Simulation summary

Q: What does r2SCAN give for Ga2V3S6 (P-3m1)?
A: The G is 21 GPa and the modulus of elasticity is 53 GPa.

Task: estimate the r2SCAN result for the (2 1 0) S8SiV4 surface (F-43m, no. 216).
Answer: surface energy per unit area 0.5 J m-2

Q: What does r2SCAN give for Ca2O7Os2 (Imm2, no. 44)?
A: The ΔHf is -2.0 eV atom⁻¹.

Q: What does r2SCAN give for Hf2SiTa4W6 (R-3m, no. 166)?
A: The B0 is 233 GPa.

Q: What does r2SCAN give for the (2 0 -1) RhV4 surface (C2/m, no. 12)?
A: The surface energy per unit area is 3.1 J m-2.

Task: estimate the r2SCAN+DMFT at 600 K with a fixed double counting result for YCoRu (Imma) (double counting: fixed, bands: r2scan, kelvin: 600).
Answer: magnetic-ion character at the poorer band edge in DMFT, set to 0 if gapless or if a wide band determines the gap 0.00 %

Task: estimate the r2SCAN result for the (0 1 0) Mo3Ni2Si3 surface (Cmcm, no. 63) (spin polarization neglected).
Answer: work function 4.7 eV

Task: estimate the r2SCAN result for Na2O6OsSn (P2_1/c, no. 14).
Answer: V/N 11 Å³ per atom

Task: estimate the r2SCAN result for CuO2Tl (R-3m, no. 166).
Answer: G 21 GPa and modulus of elasticity 60 GPa

Task: estimate the r2SCANh result for Ag2Al5Li3S10 (Pc, no. 7).
Answer: calculated density 2.82 g/cm^3 and E_hull (compound itself excluded from the hull) 1 meV/atom

Q: What does r2SCAN+rVV10 give for Sc6Zr3Ru4Cd2Zn3 (P-3m1)?
A: The V/N is 18 Å³ per atom.

Q: What does PBEsol give for AsCo3Ge2Sc3 (P-62m, no. 189)?
A: The total magnetic moment per atom is 0.0 Bohr magnetons per atom.

Q: What does r2SCAN+rVV10 give for Mo2O5Sn (P2_1/c, no. 14)?
A: The calculated density is 6.25 g/cm^3, the E_hull (compound itself excluded from the hull) is 19 meV/atom, the cohesive energy per atom is 5.68 eV atom⁻¹ and the DOS at the Fermi level is 0.10 per eV per atom.

Task: estimate the r2SCAN+U result for Cd3CuO4 (Pmma, no. 51).
Answer: calculated density 7.80 g/cm^3 and E_hull (compound itself excluded from the hull) 34 meV/atom

Task: estimate the HSE06 result for Li2CaF4 (I422).
Answer: theoretical E_gap 9.9 eV

Q: What does HSE06 give for Ca4HfSi4O14·5H2O (P1)?
A: The theoretical E_gap is 6.2 eV.

Q: What does r2SCAN+rVV10 give for CoTa2S6 (Pm)?
A: The ΔHf is -1.0 eV atom⁻¹.

Q: What does r2SCAN give for CoIr2Mn (Pmma, no. 51)?
A: The total magnetic moment per atom is 0.0 Bohr magnetons per atom.

Task: estimate the r2SCAN result for AlFeSi (Fdd2, no. 43).
Answer: G 81 GPa and modulus of elasticity 211 GPa

Q: What does AMSET (on r2SCAN's bands) give for Ga3InN4 (Pmn2_1, no. 31)?
A: The electron mobility (μe) of the cell's absorber is 1743.6 cm²/(V s) and the hole mobility in the cell is 58.8 cm²/(V s).

Q: What does r2SCAN give for MgO3Ta (R32, no. 155)?
A: The V/N is 11 Å³ per atom.

Q: What does r2SCAN+rVV10 give for As4MgNi5 (I4_1md, no. 109)?
A: The ΔHf is -0.3 eV atom⁻¹.

Task: estimate the r2SCAN result for the (11-20) C3N6Ti2 surface (R-3c, no. 167).
Answer: surface energy per unit area 0.5 J m-2

Task: estimate the rev-vdW-DF2 result for SbSe7Sn4 (Cm, no. 8).
Answer: V/N 27 Å³ per atom

Q: What does r2SCAN+U give for BeMn3O4 (P-43m, no. 215)?
A: The maximum local magnetic moment is 3.98 μ_B, the μ0M is 0.00 T and the energy of the lowest non-ferromagnetic order relative to the ferromagnetic state is -199.4 meV per magnetic atom.

Q: What does r2SCAN+rVV10 give for S6Sb3Sc (Pmn2_1, no. 31)?
A: The total magnetic moment per atom is 0.0 Bohr magnetons per atom.

Q: What does HSE06 give for CMgMo2N2 (R-3m, no. 166)?
A: The theoretical E_gap is 0.0 eV.

Task: estimate the HSE06 result for CuLa4O7 (C2/m, no. 12).
Answer: V/N 15 Å³ per atom

Task: estimate the r2SCAN result for Al2Mg2O5 (P2/m, no. 10).
Answer: total magnetic moment per atom 0.0 Bohr magnetons per atom

Task: estimate the r2SCAN result for Al3CoO6 (Pc, no. 7).
Answer: G 166 GPa and modulus of elasticity 410 GPa

Task: estimate the r2SCAN result for CaMnN2 (Fdd2, no. 43).
Answer: theoretical E_gap 0.0 eV

Task: estimate the r2SCAN result for CdCu2S3SeSi (Cm, no. 8).
Answer: total magnetic moment per atom 0.0 Bohr magnetons per atom